Computed values

## PbSn4Se5 (R-3m)
r2SCAN meta-GGA results
enthalpy of formation: -0.46 eV atom⁻¹